Computed values

According to HSE06, Ga on Si's site next to N on O's site in α-quartz SiO2 [P3221] (charge 0, spin 1, about C1 symmetry, nucleus: O with 1 Si at 1.59 Å and 1 Ga at 1.77 Å, 2.86 Å from the atom with the most spin) has a ¹⁷O HFC principal value A_ii (lowest in magnitude) of -1.10 MHz, an intermediate-magnitude principal value of the ¹⁷O hyperfine tensor of -1.29 MHz, an oxygen-17 hyperfine interaction tensor eigenvalue farthest from zero of -5.56 MHz and a core correction A_1c to the ¹⁷O Fermi-contact hyperfine coupling of 0.89 MHz.